Calculated properties

Task: estimate the r²SCAN result for ordered Se-for-Mo substitution (1 per 16 Mo sites) in Mo (molybdenum) (space group Im-3m, no. 229) (neutral Mo15Se supercell, space group Pm-3m, uniaxial tension along [100], transverse stresses relaxed) (remark: not checked against measurements; earlier instabilities weren't tested).
Answer: ideal tensile strength (first maximum of the true stress) 25.0 GPa, nominal tensile strain at the stress maximum 13.3 % and ideal tensile strength change (σ_alloy − σ_host)/σ_host -20.7 %

Task: estimate the RPBE result for Ni3Al (space group Pm-3m) (L12 structure, in tension along [111], other stresses relaxed) (remark: the same calculation in PBEsol missed its lab check; in PBEsol an instability sets in before the peak).
Answer: ideal tensile strength (first maximum of the true stress) 29.9 GPa

Q: What does RPBE give for interstitial B at the Σ9 (221)[1-10] symmetric tilt grain boundary in CsCl-type NiAl (one B atom per 0.25 nm² of boundary, pulled along its normal at 0 K with the lateral lattice held, 56-site bicrystal 4.0 Å across at its narrowest with boundaries 14 Å apart) (remark: not checked against measurements; a lower structure of the boundary may exist; a rearranged structure's, as it gave way in part first, so it may depend much on the loading steps; usually a few % past an instability)?
A: The theoretical tensile strength from the maximum of the normal stress–strain curve is 16.2 GPa.

Q: What does GGA-PBEsol give for Co (cobalt) (space group Fm-3m, no. 225) (tensile axis ∥ [111], all other σij = 0) (remark: this method missed its lab check; the functionals may not fail in the same way; in PBEsol an instability sets in before the peak)?
A: The ideal tensile strength (first maximum of the true stress) is 41.2 GPa and the theoretical strength as a fraction of the modulus of elasticity E is 0.100.

Q: What does RPBE give for an ordered alloy with Ir on 1 of 16 W sites in W (space group Im-3m) (neutral W15Ir cell of symmetry Pm-3m, in tension along [100], other stresses relaxed) (remark: not checked against measurements; earlier instabilities weren't tested)?
A: The ideal tensile strength (first maximum of the true stress) is 21.3 GPa, the nominal tensile strain at the stress maximum is 12.5 % and the ideal tensile strength change (σ_alloy − σ_host)/σ_host is -22.3 %.

Q: What does r²SCAN give for pristine fcc Cu (strained along the (117) normal at 0 K, transverse cell clamped, shear-free, in the smallest cell so no slip can occur) (remark: not checked against measurements)?
A: The theoretical tensile strength from the maximum of the normal stress–strain curve is 25.3 GPa.

Q: What does r²SCAN give for MoSi2 (molybdenum disilicide) (space group P6_222, no. 180) (C40, tension ∥ [2-1-10], all other σij = 0) (remark: this method missed its lab check; treated as a metal, though r2SCAN gives it a small gap)?
A: The ideal tensile strength (first maximum of the true stress) is 32.0 GPa and the theoretical strength as a fraction of the modulus of elasticity E is 0.079.

Q: What does RPBE give for ordered C-for-In substitution (1 per 8 In sites) in InP (indium phosphide) (space group F-43m, no. 216) (R3m In7CP8 cell, zero net charge, [111] tensile loading, transverse and shear stresses relaxed) (remark: not checked against measurements; may be of another magnetic state; the cell distorts with no load, and only one orientation of that was followed; earlier instabilities weren't tested)?
A: The ideal tensile strength (first maximum of the true stress) is 6.35 GPa, the nominal tensile strain at the stress maximum is 15 % and the ideal tensile strength change (σ_alloy − σ_host)/σ_host is -31.6 %.

Task: estimate the GGA-PBEsol result for NiAl3 (nickel trialuminide) (space group Pnma, no. 62) (cementite-type structure, axes c < a < b, in tension along [100], other stresses relaxed) (remark: the same calculation in r2SCAN missed its lab check).
Answer: ideal tensile strength (first maximum of the true stress) 12.1 GPa

Q: What does GGA-PBEsol give for ZnSe (space group F-43m) (in tension along [110], other stresses relaxed) (remark: the same calculation in r2SCAN missed its lab check)?
A: The ideal tensile strength (first maximum of the true stress) is 9.58 GPa.